Q: What does DFT (r2SCAN) give for monoclinic Ca2 N5 W2 (C2/m) (sheared by +3% between the [010] and [001] axes)?
A: The mean density of states in a window of roughly ±0.2 eV centred on E_F is 0.177 states/eV per atom, the E_strained − E_unstrained is 2.528 meV atom⁻¹ and the shearing stress (τ) is 1.839 GPa.

Task: estimate the DFT (PBEsol) result for MgZr3Ir2NiIn2 (Amm2).
Answer: mean density of states in a window of roughly ±0.2 eV centred on E_F 0.597 states/eV per atom, Voigt–Reuss–Hill shear modulus 52.97 GPa, Young's modulus (Voigt–Reuss–Hill average) 141.6 GPa, Hill-averaged Poisson ratio 0.337, aggregate compressional wave velocity V_P 4.638 km/s and transverse wave speed c_T in a polycrystalline solid 2.301 km/s

Q: What does hybrid DFT (HSE06) give for tetragonal In1 Ir2 Ta1 (P4/mmm) (using the TaCo2In cell parameters)?
A: The mean density of states in a window of roughly ±0.2 eV centred on E_F is 0.628 states/eV per atom and the mean magnitude of the group velocity on the Fermi surface is 5.608 10⁵ m/s.

Q: What does rev-vdW-DF2 give for orthorhombic H1 Ni1 S2 (Pmn21)?
A: The mean density of states in a window of roughly ±0.2 eV centred on E_F is 0.265 states/eV per atom.

Q: What does hybrid DFT (HSE06) give for PtIr3Al4 (Im-3m)?
A: The mean density of states in a window of roughly ±0.2 eV centred on E_F is 0.359 states/eV per atom.

Q: What does optB86b-vdW give for monoclinic Hf2 O1 Zr1 (Cc)?
A: The mean density of states in a window of roughly ±0.2 eV centred on E_F is 0.358 states/eV per atom.

Task: estimate the vdW-DF-cx result for rhombohedral N2 Ni3 (R-3c).
Answer: mean density of states in a window of roughly ±0.2 eV centred on E_F 1.126 states/eV per atom

Task: estimate the r2SCAN+SOC result for orthorhombic Cd1 Mg5 (Amm2) (remark: doubtful).
Answer: mean density of states in a window of roughly ±0.2 eV centred on E_F 0.307 states/eV per atom

Q: What does WC give for triclinic Ag7 Al1 (P-1)?
A: The mean density of states in a window of roughly ±0.2 eV centred on E_F is 0.279 states/eV per atom.

Q: What does MGGAC give for Cd4S3Te (Cmmm)?
A: The mean density of states in a window of roughly ±0.2 eV centred on E_F is 0.027 states/eV per atom.

Q: What does DFT (PBEsol) give for tetragonal Cu8 Nb1 Ti1 (P4/m)?
A: The mean density of states in a window of roughly ±0.2 eV centred on E_F is 0.605 states/eV per atom.

Q: What does DFT (r2SCAN) give for In2Al2NAs3 (P3m1)?
A: The mean density of states in a window of roughly ±0.2 eV centred on E_F is 0.078 states/eV per atom.